Task: estimate the r2SCAN+rVV10 shifted to the HSE06 gap result for ZnPd(NH3)4(C2O4)2·4H2O (space group I222).
Answer: a-axis refractive index at 589 nm 1.56, b-axis refractive index at 589 nm 1.52 and refractive index at 589 nm for light polarized along c 1.69

Task: estimate the r2SCAN shifted to the HSE06 gap result for KPuVO5 (space group C2/c).
Answer: refractive index at 589 nm nearly normal to the bc plane 1.94, b-axis refractive index at 589 nm 2.00 and n(589 nm) at 3° from c 2.29

Q: What does r2SCAN shifted to the HSE06 gap give for CuAl5Se8 (space group C2)?
A: The n(589 nm) at 16° from c is 2.52, the b-axis refractive index at 589 nm is 2.53 and the n (λ = 589 nm, E at 16° to a) is 2.54.

Task: estimate the r2SCAN shifted to the HSE06 gap result for IrPS (space group P21/c).
Answer: b-axis refractive index at 589 nm 3.78, n(589 nm) at 44° from c 3.78 and n (λ = 589 nm, E at 32° to a) 3.92

Q: What does r2SCAN+U+rVV10 shifted to the HSE06 gap give for TiGe2F8 (space group C2/m)?
A: The RI at 589 nm (close to the ab-plane normal) is 1.72, the n (λ = 589 nm, E at 6° to a) is 1.79 and the b-axis refractive index at 589 nm is 1.81.

Q: What does r2SCAN+rVV10 shifted to the HSE06 gap give for V2MoSe4S2 (space group P3m1)?
A: The refractive index for 589 nm light polarised normal to the c axis is 4.09 and the refractive index at 589 nm for light polarized along c is 2.84.

Q: What does r2SCAN+rVV10 shifted to the HSE06 gap give for BaZnCl4 (space group Pbcn)?
A: The a-axis refractive index at 589 nm is 1.75, the b-axis refractive index at 589 nm is 1.76 and the refractive index at 589 nm for light polarized along c is 1.75.

Q: What does r2SCAN+rVV10 shifted to the HSE06 gap give for C10H20I8S4 (space group P-1)?
A: The refractive index for 589 nm light polarised at an angle of 32° to the b-axis is 1.83, the n(589 nm) at 47° from c is 2.48 and the n(589 nm) at 52° from c is 2.78.

Task: estimate the r2SCAN+rVV10 shifted to the HSE06 gap result for C12H16Cl2O2 (space group P21/c).
Answer: n (λ = 589 nm, E at 31° to a) 1.69, b-axis refractive index at 589 nm 1.71 and n(589 nm) at 26° from c 1.77

Q: What does r2SCAN shifted to the HSE06 gap give for SrBiSbO6 (space group P-31c)?
A: The refractive index for 589 nm light polarised normal to the c axis is 1.99 and the refractive index at 589 nm for light polarized along c is 1.89.

Q: What does r2SCAN+rVV10 shifted to the HSE06 gap give for C2H8N5O3P (space group P21/c)?
A: The n(589 nm) at 40° from c is 1.48, the b-axis refractive index at 589 nm is 1.71 and the n (λ = 589 nm, E at 45° to a) is 1.75.

Q: What does r2SCAN shifted to the HSE06 gap give for K2TlYO4 (space group P2/m)?
A: The RI at 589 nm (close to the ab-plane normal) is 1.96, the b-axis refractive index at 589 nm is 2.10 and the n (λ = 589 nm, E at 3° to a) is 2.10.

Q: What does r2SCAN shifted to the HSE06 gap give for CmCl3 (space group P63/m)?
A: The refractive index for 589 nm light polarised normal to the c axis is 1.92 and the refractive index at 589 nm for light polarized along c is 1.97.

Task: estimate the r2SCAN shifted to the HSE06 gap result for GdYO2(OH)2 (space group Pm).
Answer: refractive index along c* at a wavelength of 589 nm 1.84, b-axis refractive index at 589 nm 1.89 and a-axis refractive index at 589 nm 1.89

Q: What does r2SCAN shifted to the HSE06 gap + SOC give for SrPbU2O8 (space group R-3m)?
A: The refractive index for 589 nm light polarised normal to the c axis is 2.56 and the refractive index at 589 nm for light polarized along c is 2.50.

Task: estimate the r2SCAN shifted to the HSE06 gap result for silver hexathiohypodiphosphate (space group P21/c).
Answer: refractive index at 589 nm for light polarized along c 2.58, b-axis refractive index at 589 nm 2.62 and refractive index at 589 nm normal to the bc plane 2.67